According to r2SCAN on HSE06 geometries, P on Si's site next to interstitial H in β-Si3N4 [P63/m] (charge -1, spin 1/2, about C1 symmetry, nucleus: N with 2 Si at 1.74 Å and 1 P at 1.76 Å, 1.76 Å from the atom with the most spin) (remark: this charge is never the stable one) has a quadrupole coupling eQVzz/h of ¹⁴N of -2.81 MHz and a net spin on the atom (in its Voronoi cell) of 0.058 electrons.
At the r2SCAN on HSE06 geometries level, a complex of aluminum incorporated on the gallium sublattice and nitrogen incorporated on the oxygen sublattice in IGZO [P2/m] (Ga and Zn ordered in rows, charge +2, spin 1/2, on the O site with 2 Ga and 2 Zn at a mean 1.99 Å, about Cs symmetry, nucleus: N with 1 O at 1.37 Å, 1 Al at 1.85 Å and 2 Zn at 2.11 to 2.12 Å, part of the defect and with the most spin) shows a quadrupole coupling eQVzz/h of ¹⁴N of -6.40 MHz and a net spin on the atom (in its Voronoi cell) of 0.503 electrons.
At the r2SCAN on HSE06 geometries level, an oxygen–silicon divacancy in sinoite (disilicon dinitride oxide) (charge -1, spin 1/2, about C1 symmetry, nucleus: N with 2 Si at 1.69 Å, with the most spin) shows a quadrupole coupling eQVzz/h of ¹⁴N of 4.68 MHz and a net spin on the atom (in its Voronoi cell) of 0.735 electrons.
At the r2SCAN on HSE06 geometries level, carbon incorporated on the boron sublattice in boron nitride [F-43m] (charge 0, spin 1/2, about C3v symmetry, nucleus: N with 3 B at 1.49 Å, 2.04 Å from the atom with the most spin) (remark: this charge is never the stable one) shows a quadrupole coupling eQVzz/h of ¹⁴N of -1.43 MHz and a net spin on the atom (in its Voronoi cell) of 0.182 electrons.
At the r2SCAN on HSE06 geometries level, antisite nitrogen on the aluminum sublattice in wurtzite aluminum nitride (charge -1, spin 1/2, about Cs symmetry, nucleus: N with 1 N at 1.45 Å and 3 Al at 1.92 to 2.06 Å, 1.45 Å from the atom with the most spin, mean of 2 alike) shows a quadrupole coupling eQVzz/h of ¹⁴N of 4.58 MHz and a net spin on the atom (in its Voronoi cell) of 0.107 electrons.
According to r2SCAN on HSE06 geometries, platinum incorporated on the gallium sublattice in wurtzite gallium nitride (charge 0, spin 3/2, about C3v symmetry, nucleus: N with 3 Ga at 1.93 to 1.94 Å and 1 Pt at 2.10 Å, 2.1 Å from the atom with the most spin, mean of 4 alike) has a quadrupole coupling eQVzz/h of ¹⁴N of 1.15 MHz and a net spin on the atom (in its Voronoi cell) of 0.296 electrons.
According to hybrid DFT (HSE06), interstitial C next to interstitial N in 4H-SiC [P63mc] (4H polytype, charge 0, spin 1/2, about C1 symmetry, nucleus: N with 1 C at 1.43 Å and 2 Si at 1.65 to 1.72 Å, part of the defect, 2.22 Å from the atom with the most spin) (remark: this charge is never the stable one; the sign means little, as η is near 1) has a quadrupole coupling eQVzz/h of ¹⁴N of 2.90 MHz and a field-gradient asymmetry η of 0.96.